[Bi(C2H6NO)(C2H8NO)(H2O)4]³⁺(aq) (distorted pentagonal bipyramidal, singlet, ligand bound by 1 alcohol O, 1 alcohol OH and 1 amine N, protonated at amine N and coordinated alcohol O; ligand, in any protonation state: ethanolamine) was studied in B3LYP-D4/C-PCM with no outer waters, where its bond length from Bi to the ligand's alcohol O equals 2.174 angstrom, its distance from the Bi center to the coordinated amine nitrogen equals 2.415 angstrom, its Bi–OH (ligand alcohol) bond distance equals 2.624 angstrom, its shortest Bi–O(water) distance equals 2.496 angstrom and its longest Bi–OH2 bond length equals 2.718 angstrom. Within B3LYP-D4/C-PCM with no outer waters, the neutral complex [Bi(C2H5O7P2)(H2O)4] in water (roughly pentagonal bipyramidal, singlet, ligand bound by 1 alcohol O and 2 phosphoryl O, protonated at phosphoryl O ×2; ligand, in any protonation state: 1-hydroxyethane-1,1-diphosphonate) is found to have a bond length from Bi to the ligand's alcohol O of 2.193 angstrom, a bond length Bi–O(phosphoryl) of 2.347 angstrom, a shortest Bi–O(water) distance of 2.566 angstrom and a longest Bi–OH2 bond length of 2.741 angstrom.